First-principles data

Within r²SCAN, Co at the Sc site of the Σ11 (113) symmetric tilt grain boundary about [1$\bar{1}$0] in L1₂ Al$_3$Sc (areal solute density 0.9 atoms/nm²) (remark: the functionals differ on the solute's moment) is found to have a Co impurity moment of 1.12 μ_B.